## dissociation step *CH2CH(C)O → *CH2CHO + *C on the (321) facet of Mo
rev-vdW-DF2 results
remark: this method missed its lab check
activation energy from the adsorbed reactant: 0.57 eV

## the reaction CH3CH2OH* → CH2CH2OH* + H* on Ru(0001) precovered with 1.3 PhEt per nm², 1.59 nm² cell, PhEt: ethylbenzene
optB88-vdW//rev-vdW-DF2 results
remark: the same calculation in rev-vdW-DF2 missed its lab check on clean surfaces' barriers
activation energy from the adsorbed reactant: 0.95 eV
reverse activation energy relative to the separately adsorbed products: 0.95 eV

## cleavage of adsorbed RhO(hfac) into surface-bound RhO and hexafluoroacetylacetonate fragments on Rh(211), hfac: hexafluoroacetylacetonate
RPBE//rev-vdW-DF2 results
remark: the barrier may be too low, as DFT didn't follow the whole path; the saddle is mainly another motion than the bond's breaking
activation energy from the adsorbed reactant: 0.20 eV